DFT results

A neutral aluminum vacancy (next to 6 Al and 8 Sc) in Sc4IrAl3 in Pmmm, orthorhombic (32-atom supercell, elemental reference states) was studied in DFT (r2SCAN), where its defect formation energy equals 1.81 eV.
Neutral interstitial strontium in SrCuGe in P6_3/mmc, hexagonal (24-atom supercell, elemental reference states) was studied in PBEsol+D3 (remark: doubtful: it includes the strain energy of another functional's geometry), where its defect formation energy equals 2.04 eV.
Within DFT-LDA, a neutral niobium vacancy in Ta4NbMo3 in Pmmm, orthorhombic (32-atom supercell, elemental reference states) (remark: doubtful: it includes the strain energy of another functional's geometry) is found to have a defect formation energy of 3.70 eV.
Within DFT (r2SCAN), a neutral S vacancy (site 3 of 4) in SrAs2S4 in P1 (35-atom cell, from the pure elements) is found to have a defect formation energy of 0.72 eV.